formula & symmetry & system & functional & result \\
\hline
AuRbS & Cmcm, No. 63 & lattice parameters set to KAuS values & PBEsol & mean distance to the closest neighbouring atom 2.602 Å; Rb-site bond length averaged over the 13 nearest neighbours 3.506 Å \\
Ru2VZr & P4/mmm, No. 123 & lattice parameters set to ZrTaRu2 values & PBEsol & mean distance to the closest neighbouring atom 2.703 Å; V-site bond length averaged over the 8 nearest neighbours 2.637 Å \\
Cu3TaS3Te & R3m & +3.38% shear strain between [0001] and [1-100] & HSE06 & mean distance to the closest neighbouring atom 2.358 Å; distance from copper to the closest atom in its first coordination shell 2.339 Å; maximum distance from Cu to its first-shell neighbors 2.888 Å \\
Tl2SCl6 & Fm-3m, No. 225 & lattice parameters set to Cs2SCl6 values & PBEsol & mean distance to the closest neighbouring atom 2.606 Å; Tl-site bond length averaged over the 12 nearest neighbours 3.598 Å \\